DFT results

CN/CoSi(100), Co/Si-terminated surface, in-plane cell area 1.17 nm² / r2SCAN+rVV10//rev-vdW-DF2 (remark: not checked against measurements; the slab's lower magnetic state isn't used) / integral formation energy per adsorbate at 0.9 nm⁻² coverage, vs. CH4(g), NH3(g) and H2(g): 2.48 eV / integral formation energy per adsorbate at 5.1 nm⁻² coverage, vs. CH4(g), NH3(g) and H2(g): 2.64 eV / integral formation energy per adsorbate at 6.8 nm⁻² coverage, vs. CH4(g), NH3(g) and H2(g): 2.68 eV
the gas-phase reaction SiH2(NMe2)2 + H2O → SiH2(NMe2)(OH) + HNMe2 / ωB97M(2)//PBE0-D3(BJ) (remark: not checked against measurements) / ΔH(298 K) of reaction: -36.8 kJ/mol
amorphous InGaZnO4 of low density (5.53 g/cm³), In atom (bonded to 4 O; to 5 O without the defect; 2.83 Å from the defect) at an O vacancy holding one H (charge +1; as H on metal; the missing O was bonded to 3 In and 1 Zn; nearest metals In at 1.8 Å, In at 2.5 Å, In at 2.8 Å, In at 2.9 Å and Zn at 3.0 Å) / LAK on r2SCAN geometries (remark: such values missed their lab check, which had only other elements; a learned potential made the glass; the sign means little, as η is near 1) / ¹¹⁵In quadrupolar coupling constant C_Q: -185 MHz
deprotonation of [SeO2(OH)2] to [SeO3(OH)]⁻ and H⁺ in aqueous solution / LC-ωPBE-D3(BJ)/SMD//B3LYP-D4 with no outer waters and a literature proton hydration energy (remark: the same calculation in ωB97M-V/SMD missed its lab check; the method's mean absolute error on like measurements is 4.1 log units) / acid dissociation constant (pKa) at 25 °C: -4.9
the gas-phase dissociation RuH(PF3)3⁺ → RuH(PF3)2 + PF3⁺ / ωB97M-V//ωB97X-D3(BJ) (remark: not checked against measurements) / ΔE of dissociation at 0 K: 5.80 eV
a shorted capacitor of tetragonal (P4mm) KNbO3 (001) between Co-ended CoAl(001) electrodes, 17 cation planes thick, ending in NbO2, CsCl-type CoAl strained to fit the film, abrupt single-domain model / r2SCAN+rVV10 (remark: not checked against measurements; carriers spilled into the film in r2SCAN+rVV10, so barriers and fields reflect a pinned band edge, not the interface) / out-of-plane zero-field polarization of the structure at the film center: 24.1 μC/cm2
CH3CH2CH2CH3 adsorbate on the Al/Rh-terminated RhAl(110) facet / RPBE//rev-vdW-DF2 (remark: the same calculation in rev-vdW-DF2 missed its lab check) / adsorption energy, with more negative values meaning stronger binding: 0.29 eV / formation energy referenced to gas-phase CH4 and H2: 2.67 eV
gaseous GaEt2Cl⁻, doublet, anion of: chlorodiethylgallium / ωB97X-D3(BJ) / zero-point energy: 3.527 eV
gas-phase reaction ZnH(OtBu) → Zn + tBuOH / CCSD(T)//PBE0-D3(BJ) (remark: not checked against measurements) / enthalpy of activation at 298 K (one step): 256.9 kJ/mol
gas-phase ion-pair formation e⁻ + InMe2(SH) → InMe2⁺ + SH⁻ + e⁻ / r2SCAN-D4//ωB97X-D3(BJ) (remark: not checked against measurements) / thermochemical threshold at 0 K: 7.00 eV
clean NiAl(110), O atom (bonded to C, and to Al of the surface; one of 2 alike) of intact adsorbed Cr(CO)6, surface concentration Γ = 1.08 nm⁻² / RPBE ΔSCF on r2SCAN+rVV10 geometries (remark: its lab check passed, but had no case like this; at best metastable, as a reacted form is lower) / O 1s core-electron binding energy (CEBE) from EF on a scale anchored to one measured line: 531.62 eV
CH3OH adsorbed on the Mo(110) surface with 2.3 preadsorbed Cp ligands per nm², in-plane cell area 1.75 nm² / optB88-vdW//rev-vdW-DF2 (remark: the same calculation in rev-vdW-DF2 missed its lab check on clean surfaces; the clean surface's cell may differ in width) / adsorption energy difference from the bare surface (positive if weaker): 0.06 eV
surface reaction TiCl2_ads + H_ads → TiCl_ads + HCl_ads on Al-terminated Al3Ti(110) / optB88-vdW//rev-vdW-DF2 (remark: this method puts whole depositions too far uphill) / ΔE of reaction with adsorbates at infinite separation: 2.00 eV
gas-phase dissociative ionization e⁻ + Zn(OH)(acac) → Zn(acac) + OH⁺ + 2 e⁻, acac: acetylacetonato / ωB97M-V//ωB97X-D3(BJ) (remark: not checked against measurements) / thermochemical threshold at 0 K: 17.18 eV
sapphire (Al2O3), pair made of silicon replacing aluminum and an interstitial hydrogen atom, most stable configuration of each charge state / r²SCAN (remark: not checked against measurements) / trace of the relaxation volume tensor for q = -1, EF at the VBM: 10.1 Å^3 / charge-state -1 relaxation volume, Fermi level pinned to the conduction band edge: 2.2 Å^3
gas-phase reaction Te(OEt)2 + H2O → Te(OH)(OEt) + EtOH / ωB97M(2)//PBE0-D3(BJ) (remark: not checked against measurements; the barrier from the reactants' complex may be much higher) / ΔH‡ (298 K), one step, relative to separated reactants: 58.3 kJ/mol